Computed values

Task: estimate the HSE06 hybrid DFT result for CaSi<sub>4</sub>O<sub>9</sub> (space group C2, monoclinic).
Answer: calculated min. direct gap 6.84 eV

Task: estimate the RPBE result for a (210) slab of HfCoP (space group Pnma, orthorhombic) (remark: on (210), next to Co and Hf).
Answer: RPBE energy barrier for dissociative chemisorption of N<sub>2</sub>(g) 1.97 eV, ΔE‡(N<sub>2</sub>* dissociation, RPBE) 2.32 eV and E<sub>TS</sub> for N<sub>2</sub> dissociation in RPBE 1.97 eV

Task: estimate the r2SCAN meta-GGA result for a (131) slab of CoNi<sub>2</sub>B<sub>3</sub> (space group Cmcm, orthorhombic).
Answer: ΔE<sub>ads</sub> of undissociated NH<sub>3</sub> at the r²SCAN level -1.06 eV

Task: estimate the HSE06 hybrid DFT result for CsLaTa2O7 (space group Pmc21).
Answer: calculated min. direct gap 4.15 eV, calculated band-gap energy (incl. SOC) 4.15 eV, mass density 7.13 g/cm³ and ΔE vs. competing phases 3 meV/atom

Task: estimate the r2SCAN meta-GGA result for interstitial He in Hf5Co2Ni10 (space group Imm2).
Answer: interstitial helium binding energy -1.18 eV, ΔV on adding one He atom 2.5 Å³ and change in total cell magnetisation on addition of one helium atom -0.14 Bohr magnetons

Q: What does r2SCAN meta-GGA give for a neutral oxygen vacancy in Sr<sub>2</sub>GeNbO<sub>6</sub> (space group Fm-3m, cubic)?
A: The net moment change per monovacancy (ΔM<sub>vac</sub>) is 6 Bohr magnetons.

Task: estimate the r2SCAN meta-GGA result for Ba<sub>31</sub>O<sub>30</sub>(OH)Br (space group I4mm, tetragonal).
Answer: magnetic moment per atom 0.00 Bohr magnetons per atom

In the lab, Mg2SiO4 (Pnma) shows a formation enthalpy of -2176.9 kJ/mol (single crystal, 298.15 K, HF solution calorimetry).
Q: What does r2SCAN meta-GGA give for magnesium orthosilicate (Mg<sub>2</sub>SiO<sub>4</sub>) (space group Pmma, orthorhombic)?
A: The heat of formation is -3.02 eV/atom.

Q: What does r²SCAN+rVV10 give for ThPtSn (space group F-43m, cubic)?
A: The magnetic moment per atom is 0.00 Bohr magnetons per atom.

Task: estimate the GGA-PBEsol result for a (311) slab of Ta<sub>3</sub>WNi<sub>2</sub>N (space group Fd-3m, cubic) (treated as non-magnetic).
Answer: surface energy per unit area 3.27 J/m2

Task: estimate the r²SCAN+rVV10 result for a (211) slab of Mg<sub>2</sub>CdF<sub>6</sub> (space group Pbcn, orthorhombic).
Answer: surface energy per unit area 0.90 J/m2

Task: estimate the r²SCAN+rVV10 result for NaCa<sub>3</sub>MnMo<sub>3</sub>O<sub>16</sub> (space group P-4, tetragonal).
Answer: magnetic moment per atom 0.00 Bohr magnetons per atom